Simulation summary

r2SCAN run on copper [Fm-3m], substitutional bismuth dopant (remark: not checked against measurements) finished: solution energy (against bulk Bi) = 1.94 eV
HISS run on Si dangling bond (backed by two O and one Si) with added Br near the interface of SiO2 on Si(110), depth in a-SiO2 = 1.4 Å, relative to interface 1 (remark: one site in one model; the site was built around H, so may be tight; a lower structure may be missing; not checked against measurements) finished: binding energy (positive if bound) relative to a free Br atom (charge 0 before and after) = 3.23 eV, binding energy (positive if bound) relative to a free Br atom (Fermi level at the VBM of Si) = 2.46 eV, binding energy (positive if bound) relative to a free Br atom (Fermi level at mid-gap of Si) = 3.16 eV, binding energy (positive if bound) relative to a free Br atom (Fermi level at the CBM of Si) = 3.23 eV
HISS run on near-interfacial V_O center in the Al2O3 (amorphous)/β-Ga2O3(-201) stack, 3.1 Å from interface 1 in a-Al2O3, coordinated by 3 Al (remark: one site in one model; a lower structure may be missing; the same calculation in HSE06 missed its lab check) finished: effective correlation energy U (charge +1) = -0.86 eV
HISS + transition-state theory with r²SCAN prefactors run on amorphous indium zinc oxide (In:Zn = 1:3 in atomic ratio) with interstitial hydrogen, model 7 (153 atoms/cell) (remark: a learned potential made the glass; the activation energy is too high, to judge by measurements) finished: activation energy of the defect's diffusivity (charge +1, 100 to 400 °C) = 1.32 eV, log10 of the diffusivity's Arrhenius prefactor in cm²/s (charge +1, 100 to 400 °C) = -0.6
RPBE at r²SCAN's lattice run on monoclinic zirconia [P21/c], silicon atom occupying a zirconium lattice site neighboring a silicon atom occupying a zirconium lattice site, charge +1, C1 symmetry, local vibrational mode: the 3rd highest of 3, mainly a stretch of O-Si (remark: its lab check passed, but had no case like this) finished: harmonic wavenumber (72-site cell, one k-point) = 837 cm-1
optB86b-vdW run on double-layer MoSSe with AbA BcB stacking order and S-terminated outer surfaces (planes S, Mo, Se, Se, Mo, S), compressed along the stacking direction at 2 GPa, stacking written bottom first, anions in caps (remark: not checked against measurements; sensitive to the choice of valence shells) finished: interlayer spacing between the facing atomic planes = 3.009 Å
r2SCAN run on amorphous In-Ga-Zn oxide (In:Ga:Zn = 5:1:6), O atom (bonded to 2 In and 2 Zn; 3.40 Å from the defect) at an O vacancy holding one H (charge +1; as H on metal; the missing O was bonded to 2 In and 2 Zn; nearest metals In at 1.8 Å, In at 2.1 Å, Zn at 2.4 Å, Zn at 2.7 Å and Zn at 2.9 Å) (remark: not checked against measurements; a learned potential made the glass; includes a lasting rearrangement of the glass; without the cell's charged background, about 0.2 eV higher per unit of positive charge; with the core hole its sign may differ) finished: initial-state O 1s binding-energy shift (relative to its element's mean in the defect-free film) = -0.06 eV, initial-state O 1s binding-energy shift (relative to the same atom without the defect) = -0.02 eV
LC-ωPBE-D3(BJ)/SMD//B3LYP-D4 run on Ge-Ge bond cleavage in GeH(GeH3)2-GeH3 (a cluster model of germanium) by NH2O⁻ in aqueous solution, direct mechanism with no adduct intermediate, 3 additional explicit waters, etchant concentration 1 mol/L (remark: this method missed its lab check; the change with temperature is unreliable; ωB97M-V's barriers for Ge and SiGe are far above those from measured etch rates) finished: log10 of the Eyring rate per bond in s⁻¹ (80 °C, 1 mol/L of etchant) = -8.8